Simulation summary

When the band of the Si-O stretch of OH bonded to Ga and Si (one mode per cell) at the reacting site after the step O-SiMe3* + GaMe3 → O-GaMe2* + SiMe4 (earlier: SiMe3(NMe2) binds at O-H and loses NMe2 as HNMe2) on (101)-oriented alpha-cristobalite SiO₂ with 4.9 Q3 Si-OH surface sites per nm² (supercell cross-section 1.6 nm²) is calculated with r2SCAN+rVV10 (remark: not checked against measurements; the product may have lower forms), the infrared intensity I⊥ (per cell, field perpendicular to the surface plane) is 46 km/mol.
When Ge at the Al position complexed with Li at the Al position in AlN (charge +1, spin 1, about C1 symmetry, nucleus: Al with 4 N at 1.86 to 1.90 Å, 4.61 Å from the atom with the most spin) is calculated with PBEsol on HSE06 geometries (remark: the ground state is unsure; the isotropic part lacks core polarization), the isotropic ²⁷Al HFCC is -10.1 MHz and the ²⁷Al dipolar hyperfine coupling b (A∥ = a_iso + 2b) is 0.47 MHz.
We ran r2SCAN meta-GGA on the 13 O atoms (those within 4 Å of the defect) at interstitial H (charge -1; as H on metal; nearest metals Zn at 1.7 Å, In at 1.9 Å, Zn at 2.9 Å, Zn at 3.4 Å and Ga at 3.5 Å) in amorphous oxide with a metal composition of In:Ga:Zn = 2:1:3 (remark: not checked against measurements; a learned potential made the glass; usually not the lowest form at this charge; includes a lasting rearrangement of the glass; without the cell's charged background, about 0.2 eV higher per unit of positive charge) and found that its initial-state ⟨EB(defect) − EB(no defect)⟩ for the O 1s level of the same atoms is -0.05 eV.
We ran r2SCAN+rVV10 on vacancy-compensated Nd-doped Pca2₁ ZrO₂, Nd on 6.25% of cation sites and vacancies on 1.56% of O sites (biaxially strained (-2%) (001) film, single Zr₃₀Nd₂O₆₃ SQS, coherent polarization reversal through the tetragonal structure) (remark: not checked against measurements) and found that its ferroelectric switching barrier is 41.1 meV per formula unit, its relative energy of the reversed state (initial state = 0, dopants not redistributed) is 34.6 meV per formula unit and its spontaneous polarization Ps (half the switched charge along c) is 51.1 μC/cm2.
We ran harmonic transition-state theory on optB88-vdW//rev-vdW-DF2 on HCl* → Cl* + H* bond scission on Al-terminated Al₃Ta (110) pre-covered with 8.6 Cl nm⁻² (cell cross-section 1.4 nm^2) (remark: the same calculation in rev-vdW-DF2 missed its lab check on clean surfaces' barriers; the layer has a lower arrangement that the search missed; the surface itself rearranges; may include a further rebuilding of the surface) and found that its log10 γ (reaction probability per gas-phase collision with the surface, no blocking by the layer, 300 °C) is -6.3.
When the ligand transfer F* + B(OCH3)3 → OCH3* + BF(OCH3)2, which hands OCH3 to a top Hf atom (originally bonded to 5 F and 3 O) on m-HfO₂(1̄11) fluorinated to 18.3 F per nm² (1.31 nm^2 surface supercell) is calculated with ωB97M-V//r2SCAN+rVV10 (remark: not checked against measurements; other bonds change too; the product has a lower form; the starting site has a lower form; the surface is metastable, as it has a lower form), the reaction energy ΔE = E(separated products) − E(separated reactants) is 0.12 eV and the desorption energy of the gaseous reaction product is 0.75 eV.
We ran RPBE//rev-vdW-DF2 on the reaction Mo(CH2CHCH2)Cp(CO)2(g) + 7 N2H4(g) → Mo(s) + CH3CHCH2(g) + 5 HCN(g) + 2 CO(g) + 9 NH3(g) (remark: this method missed its lab check, putting depositions too far uphill) and found that its electronic energy change of the reaction, ΔE is -3.33 eV, its ΔG at 200 °C with each gas at 1 bar is -10.99 eV, its ΔG at 300 °C with each gas at 1 bar is -12.40 eV and its ΔG at 400 °C with each gas at 1 bar is -13.81 eV.
We ran r2SCAN meta-GGA on La at the Hf position complexed with N at the O position in ordered Hf₀.₅Zr₀.₅O₂ (Pc, monoclinic) (polar orthorhombic phase, Hf and Zr in alternate (001) planes, charge +2, at a 4-fold site of O, C1 symmetry, local vibrational mode: the highest of 2) (remark: its lab check passed, but had no case like this) and found that its harmonic wavenumber ν̃ is 967 cm^-1 and its harmonic vibrational frequency with the defect's ¹⁴N replaced by ¹⁵N is 949 cm^-1.
We ran RPBE on the substitutionally S-doped Σ5 (210)[001] symmetric tilt GB in fcc Cu (30-site bicrystal (narrowest width 3.6 Å, GBs 12 Å apart) with one S per 0.14 nm² of GB, stretched normal to the GB plane at 0 K with the lateral cell vectors frozen) (remark: not checked against measurements; less sure, as a step didn't converge; a rearranged structure's, as it gave way in part first, so it may depend much on the loading steps; usually a few % past an instability) and found that its σ_ideal (peak normal tensile stress) is 9.9 GPa.
When polar orthorhombic (Pca21) Hf0.75Zr0.25O2 with Ge on 3.12% of the cation sites (stress-free, one quasi-random Hf23Zr8GeO64 cell) is calculated with HSE06 hybrid DFT, the mean static k value at fixed strain is 22.4, the low-frequency dielectric constant along [100], the long axis, at constant strain is 19.0, the static relative permittivity εr along the b axis at constant strain is 24.5 and the static dielectric constant along the polar c axis at fixed strain is 23.5.
We ran DFT (PBEsol) on the band of the symmetric Si-C stretch of CH3 bonded to Si (one mode per cell) at the reacting site after the step SiMe3(NMe2) → SiMe3* + NMe2* on bare monoclinic ZrO₂ (1̄11) slab (supercell cross-section 1.3 nm²) (remark: not checked against measurements; the product may have lower forms; rough, from few k-points) and found that its per-cell infrared absorption intensity summed over x and y in the surface plane is 0.5 km/mol.
When P on N's site next to interstitial F in wurtzite GaN (P63mc) (net spin 1 μB at charge +2 and 0 μB at charge +1, in a metastable form at charge +1) is calculated with HSE06 hybrid DFT (remark: it has rearranged away from the named sites; one charge is never the lowest (negative U); such energies were too low in their lab check), the vertical PL energy, conduction band electron captured by the defect at q = +2 is 0.96 eV, the vertical absorption energy for exciting an electron from the defect at charge +1 to the conduction band is 2.39 eV, the vertical emission energy for radiative capture of a hole by the defect in charge state +1 is 0.82 eV and the vertical hole photoionization energy of the defect in charge state +2 is 2.25 eV.
We ran LC-ωPBE-D3(BJ)/SMD//B3LYP-D4 on the aqueous cleavage of the Ge-O bond of Ge(GeH3)3-OH (a cluster model of germanium) by water (3 additional explicit water molecules, pure water, associative mechanism) (remark: this method missed its lab check) and found that its G_rel of the reactant complex (RC) at 25 °C, with the infinitely separated reactants set to zero is 10.4 kJ mol⁻¹, its Gibbs free energy of the intermediate (adduct) relative to the separated reactants at 25 °C is 108.3 kJ mol⁻¹ and its Gibbs free energy of the product complex relative to the separated reactants at 25 °C is 12.0 kJ mol⁻¹.
We ran PBEsol ΔSCF on r2SCAN geometries on an added Si atom (bonded to 4 O at 1.60 to 1.68 Å; 3.0 Å into the amorphous HfO2 from the electrode's outer plane) at Si on Hf's site (3.0 Å into the amorphous HfO2 from the electrode's outer plane) in a stack of TaN(001)/a-HfO₂/TaN(001) MIM structure with 4.8 added oxygen atoms per nm² (remark: atoms' shifts narrowly missed their lab check; one small model of the interface; the stack has a lower, rebuilt form; includes a wider rearrangement of the stack; the oxide's binding energies are probably too high) and found that its Si 2p XPS peak position in binding energy (EF = 0, calibrated to one measured peak) is 102.79 eV.
When a Ga atom (bonded to 4 O; 3.49 Å from the defect) at an O vacancy (charge +2; the missing O was bonded to 1 Ga and 3 Zn; nearest metals Zn at 2.3 Å, Zn at 2.5 Å, Zn at 2.6 Å, Ga at 2.8 Å and Zn at 3.2 Å) in amorphous oxide with a metal composition of In:Ga:Zn = 1:3:6 is calculated with r2SCAN meta-GGA (remark: not checked against measurements; a learned potential made the glass; includes a lasting rearrangement of the glass; without the cell's charged background, about 0.2 eV higher per unit of positive charge; with the core hole its sign may differ), the ΔEB(Ga 1s, initial state) with respect to the pristine-film Ga average is -0.04 eV and the defect-induced initial-state shift in the Ga 1s binding energy of the same atom is 0.10 eV.
When the intermediate state of parallel-stacked bilayer GaS midway between the AbbA BccB and AbbA CaaC configurations (4 GPa out-of-plane compression, bottom-to-top site notation, anions capitalized) is calculated with rev-vdW-DF2 (remark: not checked against measurements), the energy (enthalpy) relative to AbbA BccB stacking is 43.55 meV per unit cell and the vertical separation between the closest atomic planes of neighboring layers is 2.801 Å.